Computed values

At the transition-state theory on HSE06-D3(BJ)//r2SCAN+rVV10 level, the reaction O-H* + HfCl4 → O-HfCl3* + HCl at a full inhibitor layer of 1,3-dimethylimidazol-2-ylidene (bound by IMe + H* → C5H9N2*; 0.7 per nm²) on amorphous SiO2 film surface with an areal OH density of 4.1/nm² (1.45 nm² periodic slab, gas held at 10 Pa) (remark: not checked against measurements; one patch of a glass that a learned potential made; the slab has a lower form; with estimated vibrations) shows an Arrhenius activation energy of the surface reaction starting from the adsorbed state at 250 °C of 0.86 eV, a log10(k/s⁻¹) from the adsorbed state at 250 °C of 4.8, a lg(k_rev/s⁻¹), T = 250 °C of 8.8, an Arrhenius activation energy of the gaseous product's desorption step, 250 °C of 0.34 eV, a log10 k_des (k_des in s⁻¹) for the gaseous product at 250 °C of 12.4 and a log10 of the reaction probability per surface collision at 250 °C of 0.0. At the transition-state theory on r2SCAN+rVV10 level, the reaction Ru(chd)(CO)3 → Ru(chd)(CO)2* + CO* (Ru(chd)(CO)3 = tricarbonyl(1,3-cyclohexadiene)ruthenium) at a full inhibitor layer of pyridine (bound by pyridine → pyridine*; 2.5 per nm²), less one molecule per cell, on pristine Ru(0001) (1.57 nm² periodic slab, gas held at 10 Pa) (remark: not checked against measurements; from a constrained structure, not a true saddle; other bonds change too; with estimated vibrations) shows an Arrhenius activation energy of the surface reaction starting from the adsorbed state at 250 °C of 0.02 eV, a base-10 logarithm of the Arrhenius A factor for reaction from the adsorbed precursor state in s⁻¹ at 250 °C of 13.1, a log10(k/s⁻¹) from the adsorbed state at 250 °C of 12.9, a lg(k_rev/s⁻¹), T = 250 °C of 7.1 and a log10 of the reaction probability per surface collision at 250 °C of 0.0.